First-principles data

We ran DFT (r2SCAN) on Mo substituting for Co at the Σ11 (113)[1-10] symmetric tilt grain boundary in fluorite CoSi2 (substituting on the most open Co site, one solute atom per 0.94 nm²) (remark: not checked against measurements) and found that its segregation energy from its most stable form, off the lattice sites beside an empty Co site, in bulk CoSi2 (negative if bound) is -1.75 eV.